When ZrCrAs (Pnma, #62) is calculated with DFT-PBEsol, the lowest optical phonon at the zone centre (negative if imaginary) is 88.80 cm⁻¹.

We ran MACE-MPA-0 (machine-learned potential) on Cs$_{2}$LiIrO$_{6}$ (Fm-3m, #225) and found that its lowest optical phonon at the zone centre (negative if imaginary) is -102.9 cm⁻¹.

We ran GFN1-xTB (tight binding) on ordered Sn$_{0.375}$Ge$_{0.3125}$Si$_{0.3125}$ (P3m1, #156) and found that its lowest optical phonon at the zone centre (negative if imaginary) is 19.96 cm⁻¹.

When Zn6Si2NF (Fm-3m) is calculated with DFT-PBEsol, the lowest optical phonon at the zone centre (negative if imaginary) is -150.4 cm⁻¹.

We ran DFT-HSE06 on NbCu$_{2}$Co (P4/mmm, #123) and found that its lowest optical phonon at the zone centre (negative if imaginary) is 102.6 cm⁻¹.

We ran MACE-MPA-0 (machine-learned potential) on Ti$_{3}$NiGe$_{2}$Si$_{2}$ (Pmm2, #25) and found that its lowest optical phonon at the zone centre (negative if imaginary) is 34.26 cm⁻¹.

When hexagonal K3Bi (P63/mmc) (at 1 GPa) is calculated with DFT-r2SCAN, the lowest optical phonon at the zone centre (negative if imaginary) is 31.16 cm⁻¹.

When MnMo3Ga4 (P4/mmm) is calculated with DFT-PBEsol (remark: not the ground state), the lowest optical phonon at the zone centre (negative if imaginary) is 77.69 cm⁻¹.

We ran DFT-PBEsol on W$_{2}$RuPt (Pmmm, #47) and found that its lowest optical phonon at the zone centre (negative if imaginary) is 103.0 cm⁻¹.

We ran DFT-HSE06 on Ba$_{3}$O (Cmme, #67) and found that its lowest optical phonon at the zone centre (negative if imaginary) is 29.60 cm⁻¹.

We ran PBEsol+U+D3(BJ) on LuSc$_{2}$ZnN (P4/mmm, #123) and found that its lowest optical phonon at the zone centre (negative if imaginary) is 112.5 cm⁻¹.

When ScBi$_{2}$Sb (Cmc2$_{1}$, #36) is calculated with DFT-PBEsol, the lowest optical phonon at the zone centre (negative if imaginary) is 31.66 cm⁻¹.

When ScCu2GeP (I4mm) is calculated with PET-OMat-S (machine-learned potential), the lowest optical phonon at the zone centre (negative if imaginary) is 63.63 cm⁻¹.

We ran PET-OMat-S (machine-learned potential) on SrAuP (I-4m2, #119) and found that its lowest optical phonon at the zone centre (negative if imaginary) is 56.38 cm⁻¹.

When C$_{13}$H$_{16}$Ru (P-1, #2) is calculated with HSE06+D3(BJ) (remark: doubtful: the cell isn't fully relaxed), the lowest optical phonon at the zone centre (negative if imaginary) is 27.58 cm⁻¹.

When ordered Al$_{0.5}$Ga$_{0.5}$TaO$_{4}$ (Cm, #8) is calculated with MACE-MPA-0 (machine-learned potential), the lowest optical phonon at the zone centre (negative if imaginary) is 83.98 cm⁻¹.

We ran MACE-MPA-0 (machine-learned potential) on CaCu$_{2}$Al (R-3m, #166) and found that its lowest optical phonon at the zone centre (negative if imaginary) is 106.6 cm⁻¹.

We ran DFT-PBEsol on TiNb2AlC2 (P63/mmc) and found that its lowest optical phonon at the zone centre (negative if imaginary) is 74.29 cm⁻¹.

When ordered ZnS$_{0.4}$Se$_{0.4}$Te$_{0.2}$ (C2/m, #12) is calculated with DFT-PBEsol, the lowest optical phonon at the zone centre (negative if imaginary) is -48.10 cm⁻¹.

We ran DFT-PBEsol on Ag$_{2}$IrBr$_{6}$ (Fm-3m, #225) and found that its lowest optical phonon at the zone centre (negative if imaginary) is -98.30 cm⁻¹.

We ran DFT (LDA) on C$_{8}$H$_{10}$ (Pbca, #61) and found that its lowest optical phonon at the zone centre (negative if imaginary) is 15.85 cm⁻¹.

When cubic Laves phase ZrCo$_{2}$ (+1% biaxial strain in the (001) plane) is calculated with DFT-r2SCAN, the lowest optical phonon at the zone centre (negative if imaginary) is 111.2 cm⁻¹.

We ran DFT-HSE06 on YCuAlGa (Cmc2$_{1}$, #36) and found that its lowest optical phonon at the zone centre (negative if imaginary) is 96.75 cm⁻¹.

We ran DFT-PBEsol on ScAlO$_{3}$ (P2$_{1}$/m, #11) and found that its lowest optical phonon at the zone centre (negative if imaginary) is 121.7 cm⁻¹, its mean electronic relative permittivity is 3.567 and its long-wavelength refractive index (mean over directions) is 1.889.